[PBE+D3(BJ)] zinc-blende cadmium monosulfide (space group #216): energy difference ΔE with respect to the wurtzite phase = 1.02 meV per atom
[GFN1-xTB (tight binding)] B1 gallium mononitride: energy difference ΔE with respect to the wurtzite phase = 383.2 meV per atom
[Stillinger-Weber (force field)] cubic zinc monosulfide: energy difference ΔE with respect to the wurtzite phase = 0.00 meV per atom
[PET-OMAD-S (machine-learned potential)] beryllium monoxide (BeO) (space group #225): energy difference ΔE with respect to the wurtzite phase = 427.0 meV per atom
[DFT-LDA] rock-salt zinc monoxide (space group #225) (remark: doubtful: it includes the strain energy of another functional's geometry): energy difference ΔE with respect to the wurtzite phase = 105.0 meV per atom
[SCAN] rock-salt aluminium nitride: energy difference ΔE with respect to the wurtzite phase = 162.1 meV per atom
[WC] zinc-blende indium mononitride (remark: doubtful: it includes the strain energy of another functional's geometry): energy difference ΔE with respect to the wurtzite phase = 10.57 meV per atom
[LDA (VWN)] aluminum monophosphide (AlP) (space group #187) (remark: doubtful: it includes the strain energy of another functional's geometry): energy difference ΔE with respect to the wurtzite phase = 418.8 meV per atom
[WC] NiAs-type beryllium telluride (space group #194) (remark: doubtful: it includes the strain energy of another functional's geometry): energy difference ΔE with respect to the wurtzite phase = 431.3 meV per atom
[rSCAN] aluminium antimonide (AlSb) (space group #205) (remark: doubtful: it includes the strain energy of another functional's geometry): energy difference ΔE with respect to the wurtzite phase = 133.1 meV per atom
[DFT (r2SCAN)] cubic niobium(III) nitride (remark: doubtful): energy difference ΔE with respect to the wurtzite phase = -200.7 meV per atom
[DFT (PBEsol)] boron nitride (BN) (space group #194): energy difference ΔE with respect to the wurtzite phase = 1685 meV per atom
[PBE+D3(BJ)] rock-salt cadmium(II) telluride (space group #225) (remark: doubtful: it includes the strain energy of another functional's geometry): energy difference ΔE with respect to the wurtzite phase = 69.58 meV per atom
[PET-OMat-S (machine-learned potential)] wurtzite magnesium telluride (space group #186), optimized starting from the Cmc2_1 phase: energy difference ΔE with respect to the wurtzite phase = 0.00 meV per atom
[SevenNet-l3i5 (machine-learned potential)] boron monophosphide (BP) (space group #225): energy difference ΔE with respect to the wurtzite phase = 1188 meV per atom
[LDA+SOC] AlAs (space group Pa-3) (remark: doubtful: it includes the strain energy of another functional's geometry): energy difference ΔE with respect to the wurtzite phase = 122.4 meV per atom